DFT-PBE gives the (10-10) face of silver subfluoride (Ag₂F) (12.7 Å thick layer) an E_surf of 0.64 J/m^2.
optB88-vdW predicts that a B₆P(10-11) slab (space group R-3m, #166) (9.5 Å thick layer) (remark: doubtful: it includes the strain energy of another functional's geometry) has an E_surf of 3.44 J/m^2.
vdW-DF-cx gives a Hf₃Sb₂S₃(10-10) slab (space group P-62m, #189) (18.7 Å thick layer) (remark: doubtful: it includes the strain energy of another functional's geometry) an E_surf of 1.40 J/m^2.
DFT-PBEsol predicts that a Pb₃C₂Ge(11-20) slab (space group P3m1, #156) (6.0 Å thick layer) (remark: doubtful: it includes the strain energy of another functional's geometry) has an E_surf of -0.11 J/m^2.
DFT-PBEsol gives the (100) face of TaMoC₂ (tantalum molybdenum carbide) (space group Imm2, #44) (4.4 Å thick layer) an E_surf of 3.31 J/m^2.
DFT-PBEsol gives the (11-20) surface of PtSeTe (space group P3m1) (7.8 Å film) an E_surf of 1.00 J/m^2.
LAK gives the (110) face of CdTe (cadmium telluride) (7.0 Å thick layer) (remark: doubtful: it includes the strain energy of another functional's geometry) an E_surf of 0.31 J/m^2.
DFT-r2SCAN gives the (100) face of ThCoSi₃ (thorium cobalt silicide) (space group I4mm, #107) (6.2 Å thick layer) an E_surf of 1.42 J/m^2.
PBE+D3(BJ) gives a LiSbS₂(001) slab (space group C2/c, #15) (8.2 Å thick layer) (remark: doubtful: it includes the strain energy of another functional's geometry) an E_surf of 0.62 J/m^2.
PBE+rVV10L predicts that the (110) surface of BaSrO2 (space group P4/mmm) (5.4 Å film) (remark: doubtful: it includes the strain energy of another functional's geometry) has an E_surf of 0.44 J/m^2.
RPBE gives a rocksalt GeTe(100) slab (space group Fm-3m, #225) (12.0 Å thick layer) (remark: doubtful: it includes the strain energy of another functional's geometry) an E_surf of 0.01 J/m^2.
PBE+D3 predicts that a Ga₃PAs₂(010) slab (space group Imm2, #44) (17.8 Å thick layer) has an E_surf of 0.77 J/m^2.
DFT-PBE predicts that an intermetallic AuAg₃(001) slab (space group C2/m, #12) (4.9 Å thick layer) (remark: doubtful: it includes the strain energy of another functional's geometry) has an E_surf of 0.82 J/m^2.
PET-OMAD-S (machine-learned potential) gives a pyrite-type RuO₂(110) slab (5.1 Å thick layer) an E_surf of 1.97 J/m^2.
DFT-r2SCAN gives the (001) face of Pd₄Se (palladium selenide) (space group P-42₁c, #114) (5.6 Å thick layer) an E_surf of 1.09 J/m^2.
DFT-PBE gives the (001) face of TiN (titanium nitride) (8.5 Å thick layer) an E_surf of 1.30 J/m^2.
MACE-MPA-0 (machine-learned potential) gives the (010) face of SnMgO₂ (tin magnesium oxide) (space group P2₁/m, #11) (3.5 Å thick layer) an E_surf of 0.66 J/m^2.
DFT-PBE gives a WC-type NbN(11-20) slab (8.9 Å thick layer) an E_surf of 2.87 J/m^2.
DFT-PBEsol predicts that an intermetallic TiMo₅(100) slab (space group P2/m, #10) (5.5 Å thick layer) has an E_surf of 3.47 J/m^2.
MACE-MPA-0 (machine-learned potential) predicts that the (0001) surface of hcp Ru (space group P63/mmc) (17.2 Å film) has an E_surf of 2.68 J/m^2.
revPBE predicts that a CsCl-type CoAl(110) slab (6.0 Å thick layer) (remark: doubtful: it includes the strain energy of another functional's geometry) has an E_surf of 2.03 J/m^2.
DFT-PBE predicts that the (101) face of LaMn₂Si₂ (lanthanum manganese silicide) (space group I4/mmm, #139) (11.3 Å thick layer) has an E_surf of 1.67 J/m^2.
WC gives the (100) face of CuAlH₄ (copper aluminum hydride) (space group Cmmm, #65) (11.8 Å thick layer) (remark: doubtful: it includes the strain energy of another functional's geometry) an E_surf of 1.02 J/m^2.
WC predicts that the (11-20) face of AgInTe₂ (silver indium telluride) (space group R3m, #160) (4.7 Å thick layer) has an E_surf of 0.22 J/m^2.
EAM (force field) predicts that an intermetallic CuAl₇(11-20) slab (space group R-3m, #166) (5.7 Å thick layer) has an E_surf of 1.12 J/m^2.
DFT-PBEsol gives an ordered Zr₀.₅Ti₀.₅Si(010) slab (space group Pmn2₁, #31) (6.7 Å thick layer) an E_surf of 2.64 J/m^2.
DFT-PBEsol gives an ordered In₀.₄Ga₀.₂Al₀.₄P(11-20) slab (space group R3m, #160) (4.0 Å thick layer) an E_surf of 0.65 J/m^2.
DFT-PBE predicts that the (001) face of TaB (tantalum boride) (space group Fm-3m, #225) (9.2 Å thick layer) has an E_surf of 2.10 J/m^2.
DFT-PBEsol predicts that a fergusonite LaNbO₄(010) slab (space group C2/c, #15) (17.1 Å thick layer) has an E_surf of 1.00 J/m^2.
DFT (LDA) gives the (001) face of SnF₂ (tin fluoride) (space group P4₁2₁2, #92) (10.6 Å thick layer) an E_surf of 0.42 J/m^2.
DFT-PBE predicts that the (110) face of TiTaSi₄ (titanium tantalum silicide) (space group F222, #22) (6.2 Å thick layer) (remark: doubtful: it includes the strain energy of another functional's geometry) has an E_surf of 2.57 J/m^2.
DFT-PBE predicts that the (010) surface of GaAl3N4 (space group Cm) (7.8 Å film) (remark: doubtful: it includes the strain energy of another functional's geometry) has an E_surf of 2.13 J/m^2.